Relaxed structures from a DFT study of the gas-phase insertion WBr5 + GeH2 → W(GeH2Br)Br4

They can include metastable forms and fragments. Learned potentials proposed many of the starting structures.

A free molecule (5 Br, 1 Ge, 2 H and 1 W atoms, doublet), relaxed in ωB97X-D3(BJ):
9
pbc="F F F"
W 0.753 0.669 0.174
Br 1.156 1.627 2.327
Br 1.838 -1.384 0.925
Br -1.11 2.216 -0.13
Br 2.355 1.523 -1.377
Ge -1.184 -0.973 -0.008
H -2.64 -0.54 -0.196
H -1.071 -2.453 0.364
Br -0.097 -0.686 -2.079

The reactants' complex (5 Br, 1 Ge, 2 H and 1 W atoms, doublet), relaxed in ωB97X-D3(BJ):
9
pbc="F F F"
W 0.812 0.277 -0.204
Br -0.282 -0.221 -2.313
Br 2.338 -1.517 -0.616
Br 1.858 2.334 -0.754
Br -1.292 1.619 0.509
Br 1.392 0.152 2.167
Ge -1.902 -0.713 1.13
H -2.569 -0.908 -0.295
H -0.354 -1.022 0.376
